Sr₂ZrHfO₆ (I4/m) by PBEsol → energy of formation -3.63 eV per atom
VMoAs₂ (P3m1) by LDA → energy of formation -0.41 eV per atom
Zr₂MoN₃ (P-3m1) by PET-OMat-S (machine-learned potential) → energy of formation -1.27 eV per atom
MgZn2O3 (Cc) by PBEsol → energy of formation -1.89 eV per atom
Ga₄NPAs₂ (I-4) by r²SCAN → energy of formation -0.41 eV per atom
ScTaO₄ (P-4m2) by WC (remark: doubtful: it includes the strain energy of another functional's geometry) → energy of formation -3.24 eV per atom
ZrTaNb₂N₄ (P-6m2) by r2SCAN+rVV10 (remark: doubtful: it includes the strain energy of another functional's geometry) → energy of formation -1.54 eV per atom
RuCu (P-6m2) by PET-OMat-S (machine-learned potential) → energy of formation 0.32 eV per atom
BaSrHf₂O₆ (Fm-3m) by LDA (remark: doubtful: it includes the strain energy of another functional's geometry) → energy of formation -3.69 eV per atom
CsLiNiF₆ (F-43m) by PBE → energy of formation -2.04 eV per atom
SnSi₅ (P3m1) by PBEsol → energy of formation 0.10 eV per atom
ordered Ge₀.₅Sn₂.₅N₄ (Pm) by PET-MAD-S 1.6 (machine-learned potential) → energy of formation 0.17 eV per atom